α-cristobalite SiO2(101) with 4.9 single silanols per nm², band of the O-H stretch of OH bonded to Hf (the highest in wavenumber of 3 such; one mode per cell) at the reacting site before the step Hf-O-H* + ZnEt2 → Hf-O-ZnEt* + C2H6 (earlier: HfCl4 binds at O-H and loses Cl as HCl, then H2O replaces the grafted group's Cl with OH, releasing HCl (three times)), 1.6 nm² cell; GGA-PBEsol (remark: such values missed their lab check in r2SCAN+rVV10); band position (harmonic approximation): 3828 cm^-1